Simulation summary

## Ta2VC2 [R-3m], (11-20) surface, 9.2 Å film
PBEsol results
work function φ: 3.72 eV